{"formula": "C₄H₄TlI₃N₂", "sg": "P-1", "case": "at 2 GPa", "xc": "r2SCAN+D3(BJ)", "remark": "doubtful", "hole mass (harmonic mean over directions) [m_e]": 3.961}
{"formula": "Mn₂AlAu", "sg": "P4/mmm", "case": "on the lattice of Mn2AlZn", "xc": "DFT-r2SCAN", "density of states within about 0.2 eV of the Fermi level [states/eV per atom]": 0.756, "mean Fermi velocity [10⁵ m/s]": 3.570, "spin polarisation near the Fermi level [%]": -55.31, "largest spin moment on one atom [μB]": 3.249}
{"formula": "Ba₆Zn₂HgIn₃", "sg": "Immm", "case": "+6.75% shear strain between [010] and [100]", "xc": "rev-vdW-DF2", "calculated band gap [eV]": 0.0}
{"formula": "MnPt₂Al", "sg": "Cmmm", "xc": "DFT-PBEsol", "remark": "not the ground state", "lattice constant a [Å]": 5.620, "lattice constant b [Å]": 7.115, "lattice constant c [Å]": 2.842, "density [g/cm³]": 13.80, "mean distance to the nearest neighbour [Å]": 2.675}
{"formula": "CoPd₅", "sg": "Amm2", "xc": "PET-OMat-S (machine-learned potential)", "volume [Å³/atom]": 15}
{"formula": "Zr2HfPdSi4", "sg": "Pm", "case": "+2.4% uniaxial strain along [100]", "xc": "DFT-PBEsol", "density of states within about 0.2 eV of the Fermi level [states/eV per atom]": 0.371, "energy relative to the unstrained cell [meV/atom]": -0.103, "uniaxial stress, positive in tension [GPa]": -0.066}
{"formula": "YNi₃Si₂", "sg": "P6/mmm", "xc": "PBEsol+DMFT", "largest lasting moment of a d shell in the paramagnet [μB]": 0.089, "largest instantaneous moment of a d shell [μB]": 1.000, "mass enhancement of the quasiparticles": 1.212}
{"formula": "NaGaAsH", "sg": "P6₃mc", "xc": "DFT-r2SCAN", "bulk modulus [GPa]": 39}
{"formula": "HfPbSi₂O₈", "sg": "P3", "xc": "MACE-MPA-0 (machine-learned potential)", "remark": "without LO-TO splitting", "highest zone-center phonon frequency [cm-1]": 1011}
{"formula": "Ag₃NbSe₂Te₂", "sg": "Fmm2", "case": "on the lattice of K3NbSe2Te2", "xc": "DFT-HSE06", "mean distance to the nearest neighbour [Å]": 2.617, "mean distance from the Ag site to its 6 nearest neighbours [Å]": 3.467}
{"formula": "NpH₂", "sg": "Fm-3m", "case": "+2.4% biaxial strain in the (001) plane, other dimensions held", "xc": "DFT-PBEsol", "remark": "not the ground state", "net magnetic moment [μB/atom]": 1.3}
{"formula": "Sc₄RuPd₂Zn", "sg": "R-3m", "xc": "DFT-PBEsol", "remark": "doubtful: the k-mesh, or the interpolation on it, may be too coarse", "density of states within about 0.2 eV of the Fermi level [states/eV per atom]": 0.565}